First-principles data

- Sr2AuGe3 [Fmmm], Pb substituting for Ge (site 2 of 2), 1 in 12: r²SCAN+SOC density of states within about 0.4 eV of the Fermi energy 0.233 states/eV per atom
- HfTa3C3 [R3m], Ti_Ta center (site 3 of 3), sublattice concentration 1/12: r2SCAN density of states within about 0.4 eV of the Fermi energy 0.391 states/eV per atom
- Y2PdGa [Fm-3m]: HISS density of states within about 0.4 eV of the Fermi energy 0.447 states/eV per atom
- Ti2Ge [P4/nmm], neutral V_Ti center (8-fold site), 24-site supercell: LDA density of states within about 0.4 eV of the Fermi energy 0.949 states/eV per atom
- FeGa [R-3m], Sn_Ga center (site 1 of 3), sublattice concentration 1/13: PBEsol density of states within about 0.4 eV of the Fermi energy 0.766 states/eV per atom, near-EF spin polarization -40.03 %, total spin magnetic moment of the cell 23.5 μB, highest spin moment of any atom 2.147 μB
- Y5Si3 [P63/mcm]: HISS density of states within about 0.4 eV of the Fermi energy 0.409 states/eV per atom
- ScRhNi4 [F-43m]: SCAN+rVV10 density of states within about 0.4 eV of the Fermi energy 1.128 states/eV per atom, near-EF spin polarization -54.23 %, highest spin moment of any atom 0.619 μB
- Sr2Zn4In3Ge [C222], Au substituting for Zn (site 2 of 3), 1 in 12: v2-sregTM density of states within about 0.4 eV of the Fermi energy 0.377 states/eV per atom